When trigonal ordered Mg0.5Cd0.25Hg0.25Te (space group #156) is calculated with M11, the calculated bandgap energy is 5.35 eV.
We ran MGGAC on B4P2AsSb (space group P-4m2) and found that its calculated bandgap energy is 1.18 eV.
We ran vdW-DF on tetragonal LaIr2Al2 (space group #139) and found that its calculated bandgap energy is 0.00 eV.
We ran WC on tetragonal Fe2CoNiPd4P4 (space group #121) and found that its calculated bandgap energy is 0.00 eV.
When cubic YMgZnAl (space group #216) (1.5 GPa) is calculated with HSE06, the calculated bandgap energy is 0.00 eV.
We ran LDA on cubic Ti3MgC (space group #221) (lattice fixed to that of Ti3AlC) and found that its calculated bandgap energy is 0.00 eV.
We ran HSE06 on monoclinic BaYBS4 (space group #12) (lattice fixed to that of BaBiBS4) and found that its calculated bandgap energy is 2.75 eV.
When Al4P3As (space group Amm2) (-4.5% biaxial strain in the (010) plane) is calculated with TASK, the calculated bandgap energy is 1.39 eV.